DFT results

With rev-vdW-DF2, we obtain for the band of the Si-O stretch of OH bonded to Si and Zr (one mode per cell) at the reacting site after the step O-SiMe3* + ZrCl4 → O-ZrCl3* + SiMe3Cl (earlier: SiMe3(NMe2) binds at O-H and loses NMe2 as HNMe2) on α-cristobalite SiO2(101) with 4.9 single silanols per nm² (1.6 nm² cell) (remark: such values missed their lab check in r2SCAN+rVV10; the product may have lower forms; less sure, as it couples to atoms that were held) a harm. freq. of 806 1/cm.